Computed values

| Compound | Space group | System | Method | Remark | Result |
|---|---|---|---|---|---|
| bare Ge(001)-(2×1) surface, biaxial strain −1.5% | - | reaction BH3(g) → BH2* + H* (dissociative adsorption) at the two atoms of one dimer (bare Ge and bare Ge), 2.48 nm² surface cell | HSE06-D3(BJ)//r²SCAN+rVV10 | r2SCAN+rVV10 missed its lab check on barriers | ΔE‡ (from the adsorbed state) 0.14 eV; saddle-point energy relative to the separated reactants -1.29 eV |
| gas-phase dissociation SiI(NMe2)2⁻ → SiI(NMe2) + NMe2⁻ | - | - | ωB97M-V//ωB97X-D3(BJ) | not checked against measurements | fragmentation energy at 0 K 3.56 eV |
| LaIrIn₂ | Cmcm, #63 | geometry optimized at the r²SCAN level, axis convention a < c < b | DFT (r2SCAN) | - | average carrier speed at the Fermi level 5.52 ×10⁵ m/s |
| surface dissociation of adsorbed Si₂ to 2 adsorbed Si atoms on the aluminum-terminated (100) facet of RuAl | - | - | rev-vdW-DF2 | this method missed its lab check | Ea from the adsorbed reactant 0.83 eV |
| reaction Ru(acac)2(CO)2(g) + 2 CH3OH(g) → Ru(s) + 9/2 C2H4(g) + 3 CO2(g) + 2 HCHO(g) | - | acac: acetylacetonate | RPBE//rev-vdW-DF2 | this method missed its lab check, putting depositions too far uphill | reaction energy without zero-point or thermal corrections 2.67 eV; ΔrG at 200 °C, pi = 1 bar for every gas -2.52 eV; ΔrG at 300 °C, pi = 1 bar for every gas -3.48 eV; ΔrG at 400 °C, pi = 1 bar for every gas -4.43 eV |
| amorphous oxide with a metal composition of In:Ga:Zn = 5:1:6 | - | O atom (neighbours Zn at 2.05 Å (which has 5 O), In at 2.12 Å (5 O), In at 2.17 Å (5 O), Zn at 2.19 Å (4 O); 2.44 Å from the defect) at an O vacancy holding two H (charge 0; as two H on metals; the missing O was bonded to 1 In and 3 Zn; nearest metals Zn at 1.9 Å, Zn at 1.9 Å, In at 2.1 Å, Zn at 2.2 Å and In at 3.6 Å) | HSE06 ΔSCF on r²SCAN geometries | not checked against measurements; a learned potential made the glass | O 1s BE shift vs. mean O BE of the defect-free film -0.07 eV |
| W at the Σ11 (113)[11̄0] symmetric tilt grain boundary in fcc Rh | - | solute in place of Rh, solute density per area 1.19 nm⁻² | PBEsol + Landauer transport | the same calculation in r2SCAN missed its lab check on pure metals' clean boundaries; the solute hardly binds there; the solute's site lies off the boundary plane; may not be converged | change in specific resistance relative to the clean grain boundary 0.052 fΩ m²; RA 0.254 fΩ m²; average electron reflection coefficient 37.3 %; G/A (Landauer) 1.472 ×10¹⁵ S/m² |
| gas-phase dissociation GaH(OMe)2 → Ga(OMe)2 + H | - | - | PBE0-D3(BJ)//ωB97X-D3(BJ) | not checked against measurements | bond dissociation energy at 0 K 3.23 eV |
| H₂O/freestanding 1L-MoS₂ with V_S in the top S plane at a concentration of 1 per 16 sites of that plane | - | molecularly adsorbed at 0.72 per nm² | r²SCAN+rVV10 | - | substrate deformation energy E_def,sub 0.00 eV; energy cost of distorting the adsorbate from its free geometry to its adsorbed geometry 0.00 eV; E_int between the deformed adsorbate and surface -0.22 eV; non-local dispersion part of the adsorption energy -0.11 eV; zero-point energy change upon adsorption (ΔZPE) 0.02 eV; highest harmonic wavenumber of the adsorbate 3876 cm-1 |
| reaction 2 IrSi(s) + SiH2Cl2(g) → 1/2 Ir4Si5(s) + 1/2 SiCl4(g) + H2(g) | - | - | rev-vdW-DF2 | not checked against measurements | reaction energy without zero-point or thermal corrections -0.34 eV; ΔrG at 200 °C, pi = 1 bar for every gas -0.47 eV; ΔrG at 300 °C, pi = 1 bar for every gas -0.50 eV; ΔrG at 400 °C, pi = 1 bar for every gas -0.52 eV |
| the reactant complex of the gas-phase reaction Hf(N(CH3)2)3Cp + cyclo[NHSiH2NHSiH2] → Hf(cyclo[NSiH2NHSiH2])(N(CH3)2)2Cp + HN(CH3)2 | - | singlet; second reactant: a molecular model of a silazane ring of two Si; surface modeled: silicon nitride | ωB97X-D3(BJ) | - | Hf-N bond length (bond that breaks during the reaction) 2.08 Å; Mayer bond order of the reaction's scissile Hf–N bond 1.05; H-N bond length (bond that breaks during the reaction) 1.01 Å; Mayer bond order of the reaction's scissile H–N bond 0.87; distance between the Hf and N atoms that become bonded in the reaction 2.35 Å; MBO(Hf–N) for the bond formed during the reaction 0.48 |
| the aqueous reaction H3PO4 + Y(OH)2(OYCl2(H2O))(H2O) → YCl2(OP(O)(OH)2)(H2O) + Y(OH)3(H2O) | - | undissociated molecules at 1 mol/L in pure water, no explicit solvent | LC-ωPBE-D3(BJ)/SMD//B3LYP-D4 | checked against only a few measurements | ΔrG(25 °C) -7.4 kJ/mol |
| nitrogen vacancy near the Si₃N₄/Si(001) interface | - | 2.3 Å into the amorphous Si₃N₄ from interface 2, site bonded to 3 Si, EF at the VBM of Si, vs. N₂ molecules | hybrid DFT (HSE06) | one site in one model; includes a wider rearrangement of the stack; probably a metastable form; not checked against measurements | formation energy of the defect with charge q = -1 4.40 eV |
| diamond cubic Si | Fd3̄m, #227 | O–N complex (Oᵢ–N_Si), charge 0, spin 1/2, about C1 symmetry, nucleus: O with 2 Si at 1.62 to 1.64 Å, part of the defect, 3.65 Å from the atom with the most spin | DD-PBE0 on HSE06 geometries | - | ¹⁷O isotropic hyperfine coupling constant -2.24 MHz; ¹⁷O axial hyperfine parameter b with A∥ = a + 2b -0.77 MHz; ¹⁷O NQCC -4.95 MHz; local spin population from Voronoi analysis 0.008 electrons |
| gaseous RuCp | - | name: (cyclopentadienyl)ruthenium | CCSD(T)//ωB97X-D3(BJ) | - | vertical ionisation energy (VIE) 5.64 eV |
| pseudomorphic Zn on monolayer WSe2 | - | - | DFT-PBEsol | the same calculation in r2SCAN+rVV10 missed its lab check on wetting | wetting energy per atom for monolayer 1 (relative to unstrained bulk metal, negative if wetting is favorable) 0.99 eV; formation energy per atom of monolayer 2 relative to the unstrained bulk metal 0.37 eV; formation energy per atom of monolayer 3 relative to the unstrained bulk metal 0.24 eV; Δγ for the first monolayer, bulk-metal reference 1.71 J/m^2; adsorption energy per atom of the first monolayer, free-atom reference (positive = exothermic) 0.60 eV |
| InGaZnO4 | P2/m | Ga on Zn's site next to a vacancy of Zn, Ga and Zn ordered in rows, charge 0, spin 1/2, about Cs symmetry, nucleus: Ga with 5 O at 1.86 to 2.15 Å, 4.47 Å from the atom with the most spin, mean of 2 alike | PBEsol on HSE06 geometries | this charge is never the stable one | ⁶⁹Ga nuclear quadrupole coupling eQV_zz/h 11.1 MHz; local spin population from Voronoi analysis 0.000 electrons |
| C-type (bixbyite) In₂O₃(111) without adsorbates | - | - | HSE06 ΔSCF on r²SCAN+rVV10 geometries | - | interior O 1s BE (depth ≈ 4 Å, vs. E_vac, one-point calibration to experiment) 534.90 eV |
| gas-phase reaction H2O + cyclo[OSiH2OSiH2OSiH2] → HOSiH2OSiH2OSiH2OH | - | second reactant: a molecular model of a siloxane ring of three Si; surface modeled: silica | transition-state theory with Eckart tunneling on PW6B95-D3(BJ)//ωB97X-D3(BJ) | not checked against measurements | log10(k∞/cm³ molecule⁻¹ s⁻¹) at 100 °C -27.8; log10(k∞/cm³ molecule⁻¹ s⁻¹) at 200 °C -24.6; log10(k∞/cm³ molecule⁻¹ s⁻¹) at 300 °C -22.5; log10(k∞/cm³ molecule⁻¹ s⁻¹) at 400 °C -21.0 |
| NbI3 | P63/mcm | - | rev-vdW-DF2 | has imaginary modes; open d shells are described poorly without a U; only collinear orders in a small cell were searched | total magnetic moment per formula unit 0.00 μB; maximum local magnetic moment 0.98 μB |
| non-crystalline SiO₂ with 4.1 OH nm⁻², on which O-H* + MoOCl₄ → O-MoOCl₃* + HCl has taken place | - | reaction MoOCl3* + H2 → MoHOCl2* + HCl, 1.45 nm² periodic slab, gas held at 10 Pa | transition-state theory on optB88-vdW//r²SCAN+rVV10 | not checked against measurements; one patch of a glass that a learned potential made; the slab has a lower form | log10 of the net rate per site in s⁻¹ at 150 °C, ignoring competing reactions -13.1; log10 of the net rate per site in s⁻¹ at 250 °C, ignoring competing reactions -10.1; log10 of the net rate per site in s⁻¹ at 350 °C, ignoring competing reactions -8.0; log10 of the net rate per site in s⁻¹ at 450 °C, ignoring competing reactions -6.5 |
| vacancy-compensated Be-doped wurtzite Al₀.₇₅Sc₀.₂₅N (Be on 18.8% of cation sites, vacancies on 6.25% of N sites) | - | stress-free, Al₂₇Sc₁₂Be₉N₄₅ SQS supercell, one configuration | DFT (LDA) | - | static dielectric tensor component ε11 = ε22 at constant strain (3 ∥ c) 9.81; static dielectric tensor component ε33 at fixed strain 15.02 |
| the reaction Mo(N(CH3)2)(NH3)* → Mo(N(CH3)2)* + NH3* on Mo/N-terminated β-Mo2N(001) | - | - | rev-vdW-DF2 | this method puts whole depositions too far uphill; the program warned about an electronic state | energy change of the surface reaction, each species adsorbed on its own 0.07 eV |
| gaseous ozone (O3) | - | O atom (bonded to O; one of 2 alike), molecule in vacuo | RPBE ΔSCF on r²SCAN+rVV10 geometries | - | O 1s CEBE (vs. vacuum, calibrated to one measured line) 541.58 eV; XPS chemical shift of O 1s vs. O bonded to 2 H in H₂O(g) 1.68 eV |